Calculated properties

Task: estimate the r²SCAN result for palladium incorporated on the nickel sublattice (next to 4 Co and 8 Ni) in CoNi₆Cu [P4/mmm] (1-in-24 replacement).
Answer: substitution energy 0.35 eV

Task: estimate the DFT-LDA result for aluminum incorporated on the cadmium sublattice (site 1 of 3) in MgCd₃Hg₃S₇ [P1] (1-in-6 replacement) (remark: doubtful: it includes the strain energy of another functional's geometry).
Answer: substitution energy -0.57 eV

Task: estimate the r²SCAN result for aluminum incorporated on the boron sublattice in Sc₂Rh₄Pt₂B [I4/mmm] (1-in-4 replacement).
Answer: substitution energy 2.11 eV

Q: What does GGA-PBEsol give for gold incorporated on the iridium sublattice (site 1 of 2) in Ti₆Ir₇Al₁₆ [Fm3̄m] (1-in-7 replacement)?
A: The substitution energy is 0.72 eV.

Task: estimate the mBEEF result for iodine incorporated on the tellurium sublattice (site 2 of 4) in ordered Hf₀.₅Ti₀.₅Te₂ [P3̄m1] (1-in-24 replacement) (remark: doubtful: it includes the strain energy of another functional's geometry).
Answer: substitution energy -0.27 eV

Q: What does HSE give for aluminum incorporated on the indium sublattice (next to 2 Ir) in BaIrIn₄ [Pmma] (1-in-16 replacement)?
A: The substitution energy is -0.64 eV.

Q: What does mBEEF give for indium incorporated on the silicon sublattice in BeAg₂SiS₄ [I4̄] (1-in-5 replacement) (remark: doubtful: it includes the strain energy of another functional's geometry)?
A: The substitution energy is 1.46 eV.

Task: estimate the DFT-LDA result for palladium incorporated on the platinum sublattice (site 2 of 3) in ZrTi₄Pt₃Si₈ [Pm] (1-in-6 replacement) (remark: doubtful: it includes the strain energy of another functional's geometry).
Answer: substitution energy 0.16 eV

Task: estimate the SevenNet-0 (machine-learned potential) result for sulfur incorporated on the fluorine sublattice in strontium monofluorophosphate (SrPO₃F) [P2₁/c] (1-in-4 replacement).
Answer: substitution energy 4.90 eV

Q: What does PET-OMat-S (machine-learned potential) give for magnesium incorporated on the cobalt sublattice in Co₃Si [P6₃/mmc] (1-in-18 replacement)?
A: The substitution energy is 0.74 eV.

Task: estimate the DFT-LDA result for manganese incorporated on the rhodium sublattice in CaRhN [P4₂/mmc] (1-in-8 replacement) (remark: doubtful: it includes the strain energy of another functional's geometry).
Answer: substitution energy 0.34 eV

Q: What does r²SCAN give for indium incorporated on the zinc sublattice (site 3 of 4) in ordered Cd₀.₅Zn₀.₅S₀.₈₇₅Se₀.₁₂₅ [P3m1] (1-in-12 replacement)?
A: The substitution energy is 1.34 eV.

Task: estimate the r2SCAN+rVV10 result for chromium incorporated on the silicon sublattice in thortveitite (scandium disilicate) (1-in-8 replacement).
Answer: substitution energy 3.37 eV

Task: estimate the r²SCAN result for chlorine incorporated on the selenium sublattice in Tl₃VSe₄ [I4̄3m] (1-in-16 replacement).
Answer: substitution energy -0.54 eV

Task: estimate the r²SCAN result for cadmium incorporated on the zinc sublattice (next to 3 Hf, 8 Ni and 3 Zn) in HfNi₃Zn₂ [P3̄m1] (1-in-12 replacement).
Answer: substitution energy 0.76 eV

Q: What does HSE give for Al substituting for Si (site 1 of 6) in PdNi2Si3 [P4mm] (1 in 24) (remark: doubtful: it includes the strain energy of another functional's geometry)?
A: The substitution energy is -0.91 eV.

Q: What does DFT-LDA give for Li substituting for Au in BaAuCu [P-6m2] (1 in 8) (remark: doubtful: it includes the strain energy of another functional's geometry)?
A: The substitution energy is 1.34 eV.

Task: estimate the SG4 result for antimony incorporated on the bismuth sublattice in Ti₆ZnBi [Pm3̄] (1-in-4 replacement) (remark: doubtful: it includes the strain energy of another functional's geometry).
Answer: substitution energy -1.12 eV

Q: What does PET-OMat-S (machine-learned potential) give for In substituting for Sn in ZnSnBi2 [I-42d] (1 in 8)?
A: The substitution energy is 0.03 eV.

Task: estimate the HSE result for arsenic incorporated on the phosphorus sublattice (site 7 of 7) in In₄Ga₃P₇ [R3m] (1-in-21 replacement).
Answer: substitution energy 0.09 eV

Task: estimate the r2SCAN+SOC result for molybdenum incorporated on the niobium sublattice in a sheet of PdNb₂Te₆ (1-in-6 replacement) (remark: doubtful: it includes the strain energy of another functional's geometry).
Answer: substitution energy 1.23 eV

Q: What does MS0 give for boron incorporated on the silicon sublattice in scheelite-type zirconium silicate (1-in-10 replacement) (remark: doubtful: it includes the strain energy of another functional's geometry)?
A: The substitution energy is 4.24 eV.

Task: estimate the HSE result for W substituting for Nb (site 1 of 2) in Nb4ZnAlC2 [P-6m2] (1 in 16).
Answer: substitution energy 1.22 eV

Task: estimate the SOGGA result for rhodium incorporated on the zinc sublattice in IGZO (InGaZnO₄) [R3m] (1-in-7 replacement) (remark: doubtful: it includes the strain energy of another functional's geometry).
Answer: substitution energy 4.11 eV

Task: estimate the MS-B86bl result for selenium incorporated on the sulfur sublattice (next to 2 Cd and 2 Zn) in ordered Cd₀.₅Zn₀.₅S [I4̄m2] (1-in-16 replacement) (remark: doubtful: it includes the strain energy of another functional's geometry).
Answer: substitution energy 0.13 eV

Q: What does r2SCAN+D3(BJ) give for bromine incorporated on the selenium sublattice (next to 3 Ta) in ZrTaSe₄ [P3̄m1] (1-in-16 replacement)?
A: The substitution energy is -0.63 eV.

Q: What does GGA-PBEsol give for selenium incorporated on the chlorine sublattice in LiAgCl₂ [I4̄2d] (1-in-16 replacement)?
A: The substitution energy is 2.03 eV.

Q: What does HSE give for gallium incorporated on the mercury sublattice (site 1 of 2) in ordered Mg₀.₂₅Hg₀.₇₅Se [I4̄2m] (1-in-12 replacement) (remark: doubtful: it includes the strain energy of another functional's geometry)?
A: The substitution energy is -0.09 eV.

Q: What does r²SCAN give for beryllium incorporated on the iridium sublattice in CuAu-type NbIr (1-in-16 replacement)?
A: The substitution energy is 1.24 eV.

Task: estimate the r²SCAN result for arsenic incorporated on the selenium sublattice in ordered HgS₀.₅Se₀.₅ [I4̄2d] (1-in-10 replacement).
Answer: substitution energy 1.35 eV

Q: What does r2SCAN+D3(BJ) give for boron incorporated on the carbon sublattice (site 3 of 5) in HfZr₃MoC₅ [R3m] (1-in-15 replacement) (remark: doubtful: it includes the strain energy of another functional's geometry)?
A: The substitution energy is 1.38 eV.

Task: estimate the HSE result for copper incorporated on the iron sublattice in full-Heusler Co₂FeAl (1-in-8 replacement) (remark: doubtful: it includes the strain energy of another functional's geometry).
Answer: substitution energy 1.64 eV